crystal  case  theory  result
ligand-exchange intermediate for CoCl₂(g) + Zn(C₂H₅)₂(g) → Co(C₂H₅)Cl(g) + Zn(C₂H₅)Cl(g)  quartet, with both the old and the new bonds  ωB97X-D3(BJ)  interatomic distance R(Co-Cl) for the bond cleaved during the reaction 2.25 Å; Mayer bond index of the Co-Cl bond that the reaction cleaves 0.68; interatomic distance R(Zn-C) for the bond cleaved during the reaction 2.13 Å; Mayer bond index of the Zn-C bond that the reaction cleaves 0.54; Co–C distance (bond formed in the reaction) 2.12 Å; Mayer bond order of the Co–C bond formed in the reaction 0.56
entrance-channel complex of the gas-phase CoCl₂ + Si₂H₆ → Co(SiH₃)Cl + SiH₃Cl silylation  quartet spin state  ωB97X-D3(BJ)  interatomic distance R(Co-Cl) for the bond cleaved during the reaction 2.18 Å; Mayer bond index of the Co-Cl bond that the reaction cleaves 0.89; length of the silicon–silicon bond that breaks during the reaction 2.34 Å; Mayer bond order of the silicon–silicon bond that breaks during the reaction 0.88; Co–Si distance (bond formed in the reaction) 2.75 Å; Mayer bond order of the Co–Si bond formed in the reaction 0.23